First-principles data

We ran transition-state theory on optB88-vdW//r2SCAN+rVV10 (no better than guessing on published processes) on the initial uptake of MoCl5 after the inhibitor 1-octanethiol (100 Pa; a layer with a one-molecule gap in each cell wherever it stays) on clean Mo(110) vs. a-Si3N4 bearing 4.3 NH2/nm² and 4.3 NH/nm² (under 10 Pa of precursor) (remark: r2SCAN+rVV10 missed its lab check on sticking probabilities; first steps on ideal surfaces, not a film's selectivity; one patch of a glass that a learned potential made; the slab has a lower form; this approach missed its lab check on selectivity; uptake on Mo(110) is rough; uptake on Si3N4 may be too high) and found that its log10 of the ratio of the uptake rate on Mo(110) to that on Si3N4 at 250 °C is -2.5, its log10 of the ratio of the uptake rate on Mo(110) to that on Si3N4 at 400 °C is -3.0 and its log10 of the ratio of the uptake rate on Mo(110) to that on Si3N4 at 550 °C is -2.8.